First-principles data

* hexagonal YGaO3 in P63cm, ion: H, by: interstitial, directions: 1: a learned potential (on structures that it relaxed and DFT didn't) migration barrier for interstitial H along the easiest path, by a learned potential 0.91 eV
* UB6O12 in R-3: r2SCAN+rVV10 volume 13.5 Å³/atom
* Ba2ZrNbO6 in R3: r2SCAN energy of formation -3.28 eV/atom
* Ba2FeCu3As4 in P42/mcm: r2SCAN energy of formation -0.65 eV/atom
* NaSbTeO6 in P-31c, face: (0 0 1): r2SCAN mean surface energy of the equilibrium shape 0.65 J/m², share of the equilibrium shape on its main form of face 52 %, flatness of the equilibrium shape 2.92, elongation of the equilibrium shape 1, sphericity of the equilibrium shape 0.77, formation energy of a 5 nm particle -1.381 eV per atom
* Cu2GeI4 in R-3m: r2SCAN+rVV10 volume 30.1 Å³/atom
* NaInTe2 in I-42d: HSE06+D3 net moment 0.00 μB/atom
* PdSb18Te9 in P2/m: r2SCAN+rVV10 shear modulus 20 GPa, Young's modulus 50 GPa
* InGaSe3 (0001) surface in R3m: r2SCAN+rVV10 (remark: may be polar) surface energy 0.20 J/m2
* LuPa3N4 (001) surface in P4/nmm: r2SCAN work function 1.63 eV
* Hf6C2N5 in R-3m: r2SCAN energy of formation -1.47 eV/atom
* Zr2NbCN2 in I4/mmm: r2SCAN volume 11.8 Å³/atom
* BaCu3MnN3 in P-6m2: r2SCAN net moment 0.00 μB/atom
* HoPaO4 in P4/mmm: r2SCAN (remark: 4f moments left out) net moment 0.00 μB/atom
* Li2BaMg2GeTe2 in R-3m: r2SCAN+rVV10 density 4.05 g/cm³, energy above competing phases 63 meV/atom, cohesive energy 3.31 eV/atom
* ZrTi5N5 in Cm: r2SCAN shear modulus 150 GPa, Young's modulus 371 GPa